DFT results

According to PBEsol, a (0001) film of NiSe (about 8 Å thick, with Te for the outermost Se) has a mean nearest-neighbour (NN) spacing of 2.341 Å, an out-of-plane distance between the outermost atoms of 6.255 Å and a nearest-neighbour distance from a substitution site to the rest of the slab of 2.413 Å. According to r2SCAN, the (010) surface of BaI4 [P-1] (15.7 Å film) has a mean nearest-neighbour (NN) spacing of 3.156 Å, a slab thickness between the outermost nuclei of 14.70 Å and a closest atom–atom distance of 2.914 Å.